* MgGdNi4 [F-43m], Cu substituting for Ni, 1 in 16: DFT-PBEsol average DOS within approximately ±0.4 eV of the Fermi level 0.811 states/eV per atom, spin polarization P close to the Fermi level 4.32 %, net spin magnetisation per cell 27.34 μ_B, maximum local spin moment 6.804 μ_B
* WMoN2 [No. 25]: DFT-PBE average DOS within approximately ±0.4 eV of the Fermi level 0.536 states/eV per atom, Hill-averaged shear modulus G_H 131.0 GPa, aggregate Young's modulus Y (VRH) 350.0 GPa
* lautite (CuAsS), Zn_Cu center, 25% Zn substitution: LAK average DOS within approximately ±0.4 eV of the Fermi level 0.095 states/eV per atom
* YNi2Si2 [I4/mmm], Ag substituting for Ni, 1 in 10: DFT-r2SCAN average DOS within approximately ±0.4 eV of the Fermi level 0.522 states/eV per atom
* NiSi2 [No. 225], neutral Si_Ni center, simulation box of 24 atoms: DFT-PBEsol average DOS within approximately ±0.4 eV of the Fermi level 0.296 states/eV per atom
* 1T-TiTe2 [No. 164], ε_biaxial = -1.6%, strain plane (0001): DFT (LDA) average DOS within approximately ±0.4 eV of the Fermi level 0.548 states/eV per atom
* Cu3Sn [P63/mmc], Pb substituting for Sn, 16.7% Pb: PBEsol+D3(BJ) average DOS within approximately ±0.4 eV of the Fermi level 0.266 states/eV per atom
* V2ON [P4/mmm]: PBEsol+U average DOS within approximately ±0.4 eV of the Fermi level 0.925 states/eV per atom, energy of mixing ΔE_mix (reference states: VO and VN, both in space group Fm-3m) -8.962 meV atom⁻¹
* Ge-IV, Al_Ge center, 1 of 32 replaced: LAK average DOS within approximately ±0.4 eV of the Fermi level 0.124 states/eV per atom
* C15 ZrMo2 [No. 227], vanadium incorporated on the molybdenum sublattice, 1 of 16 replaced: DFT-PBEsol average DOS within approximately ±0.4 eV of the Fermi level 0.647 states/eV per atom
* Ge6SiC [P3m1], P substituting for Ge (site 5 of 6), 1 in 24: GFN1-xTB (tight binding) average DOS within approximately ±0.4 eV of the Fermi level 0.159 states/eV per atom
* pyrite-type IrO2, Fe_Ir center, 1 of 8 replaced: RPBE average DOS within approximately ±0.4 eV of the Fermi level 0.577 states/eV per atom, spin polarization P close to the Fermi level 3.58 %, net spin magnetisation per cell 2.629 μ_B, maximum local spin moment 1.488 μ_B